{"compound": "bare Mo(110)", "system": "bis(tert-butylimido)bis(dimethylamido)molybdenum adsorbed on a full inhibitor layer of butanethiol (bound by BuSH → C4H9S* + ½ H2; 5.9 per nm²), 1.54 nm² cell, gas at 10 Pa", "method": "transition-state theory on rev-vdW-DF2//r2SCAN+rVV10", "remark": "not checked against measurements; with estimated vibrations", "log₁₀ of the equilibrium fractional surface coverage of the undissociated molecule at 250 °C, reactions excluded": -11.3}
{"compound": "hydrogen interstitial in low-density a-InGaZnO4 with a density of 5.53 g cm⁻³", "system": "charge -1, hydroxyl configuration, O coordinated to Zn at 1.94 Å and Ga at 2.02 Å, second-nearest O to H at 2.25 Å", "method": "r2SCAN meta-GGA", "remark": "a learned potential made the glass; this method's wavenumbers just missed their lab check", "harmonic O–H stretch wavenumber [1/cm]": 3763, "interatomic distance of the O–H bond [Å]": 0.964, "net atomic charge of H from Bader analysis [e]": 0.56}
{"compound": "thermal ALD of Ru on Ru(0001) from Ru(PhEt)(chd), then HCOOH", "system": "doses: 10 Pa for 2 s then 100 Pa for 10 s, with 5 s purges, PhEt: ethylbenzene, chd: 1,3-cyclohexadiene", "method": "a mean-field microkinetic model on optB88-vdW//rev-vdW-DF2 (worse than guessing on published processes)", "remark": "this model missed its lab check; the model has no sink for the precursor's carbon, so any that stays limits growth; no growth of Ru, with solid C favoured; that may be false, as this functional puts deposition too far uphill; not yet steady", "net Ru atom uptake per ALD cycle at 100 °C [atoms/nm²]": 0.061}
{"compound": "single Pd atom on free-standing ML 1T-TiS2 with a top-bottom S vacancy pair at the shortest possible separation", "system": "at the first-order saddle point of the penetration path", "method": "r2SCAN+rVV10", "normal distance to the central plane of the 2D layer [Å]": 1.47, "atoms-in-molecules (AIM) charge on Pd [e]": -0.25, "Hirshfeld spin moment of Pd [μ_B]": 0.18, "N↑ − N↓ [μ_B]": 3.95, "r_min(Pd–S) [Å]": 2.42, "r_min(Pd–Ti) [Å]": 2.52}
{"compound": "WSi2", "space_group": "I4/mmm", "system": "randomly located hydrogen interstitial defects (H_i), c = 12.2/100 per lattice site", "method": "GGA-PBEsol", "typical nearest-neighbour H–H separation [Å]": 2.85, "typical separation of H from its nearest W neighbour [Å]": 1.86, "typical separation of H from its nearest Si neighbour [Å]": 1.78, "typical nearest-neighbour W–W separation [Å]": 3.21, "typical separation of W from its nearest Si neighbour [Å]": 2.57, "typical nearest-neighbour Si–Si separation [Å]": 2.56}
{"compound": "hexagonal La2O3", "space_group": "P-3m1", "system": "vacancy of La, charge 0, spin 1/2, about C1 symmetry, nucleus: O with 4 La at 2.37 to 2.49 Å, 3.76 Å from the atom with the most spin", "method": "HSE06 hybrid DFT", "remark": "a lower, rearranged state exists; the state is in doubt", "¹⁷O principal hyperfine coupling constant (smallest in magnitude) [MHz]": 0.02, "oxygen-17 hyperfine interaction tensor eigenvalue with the middle absolute value [MHz]": -0.02, "¹⁷O principal hyperfine coupling constant (largest in magnitude) [MHz]": -7.23, "core contribution to the ¹⁷O Fermi contact term [MHz]": 1.90}
{"compound": "In-Ga-Zn oxide (amorphous, 4:2:3 metal atomic ratio)", "system": "24 Zn atoms, defect-free, melt-quenched sample 6", "method": "r2SCAN meta-GGA", "remark": "such values missed their lab check; a learned potential made the glass", "absolute zinc-67 quadrupolar coupling C_Q averaged over all zinc atoms [MHz]": 22.8, "magnitude of the ⁶⁷Zn quadrupole coupling constant C_Q averaged over the 18 atoms with 4 O nearest neighbors [MHz]": 23.4, "magnitude of the ⁶⁷Zn quadrupole coupling constant C_Q averaged over the 6 atoms with 5 O nearest neighbors [MHz]": 20.8}
{"compound": "InGaZnO4 (R3m) with Ti on 4% of the Ga sites (4.9×10²⁰ cm⁻³)", "system": "crystal with Ga and Zn in separate layers, periodic array of neutral dopants, at the undoped r2SCAN lattice, no spin-orbit coupling", "method": "TASK on r2SCAN geometries", "remark": "the same calculation in HSE06 missed its lab check", "E_F − E_V [eV]": 3.402, "increase in the optical absorption threshold energy [eV]": 0.740, "conduction-electron optical mass m_opt [m_0]": 0.376, "unscreened plasma energy ħω_p [eV]": 1.34}